DFT results

Task: estimate the r2SCAN result for the (103) surface of YMn2Ge2 (I4/mmm) (no spin).
Answer: WF 4.1 eV

Task: estimate the the study of a defect (r2SCAN, against HSE06's band edges) result for N replacing O (NO) in titanium tin oxide (Ti$_2$Sn$_3$O$_{10}$) (Cmm2, no. 35).
Answer: defect formation energy at mid-gap under the most favorable growth conditions 2.79 eV

Task: estimate the r2SCAN result for an isolated Sb impurity in Co-Ir compound CoIr$_3$ (I4/mmm, no. 139).
Answer: enthalpy of dissolution per Sb atom 0.87 eV, solution energy of Sb at the solubility limit 1.52 eV and relaxation volume of the Sb solute 8.5 Å3

Task: estimate the r2SCAN result for the Ce-Mg-Rh compound CeMgRh (P$\bar{6}$2m, no. 189).
Answer: formation energy per atom -0.6 eV per atom